Computed values

Crystal, Space group, Case, Method, Remark, Result
cubic yttrium hexaboride, "Pm-3m, no. 221", -, optB86b-vdW, -, "near-Fermi-level density of states (DOS, window half-width ≈ 0.4 eV) 0.121 states/eV per atom"
MgSbAs, Cmc21, -, revTPSS, doubtful: it includes the strain energy of another functional's geometry, heat of formation -0.24 eV per atom
La2SnGe2, P4/mbm, -, r2SCAN+D3(BJ)-ATM, -, "near-Fermi-level density of states (DOS, window half-width ≈ 0.4 eV) 0.431 states/eV per atom"
perovskite YGaO3, Pnma, -, N12, -, calculated widest DOS gap near the Fermi level EF 4.168 eV; calculated HOMO-LUMO energy gap ΔEHL 4.168 eV
tetragonal La2CdZnAs2O2, "P-4m2, no. 115", "neutral F_{i}, 32-atom supercell, referenced to the pure elements", SevenNet-l3i5+D3(BJ) (machine-learned potential), "doubtful: the cell, or its vacuum, may be too small for this result", defect formation energy -3.01 eV
Sn6GeO8, P63mc, "neutral O vacancy (site 3 of 4), 30-atom cell", DD-r2SCANH, -, calculated widest DOS gap near the Fermi level EF 1.965 eV; calculated HOMO-LUMO energy gap ΔEHL 1.965 eV
NaCl-type tin monoselenide, -, "W_{Sn}, 1 out of 16", r²SCAN, "doubtful: the moment doesn't fit the electron count, so bands are partly filled on this k-mesh", calculated HOMO-LUMO energy gap ΔEHL 0.000 eV
orthorhombic YRu2CP, "Cmcm, no. 63", -, r²SCAN, -, heat of formation -0.82 eV per atom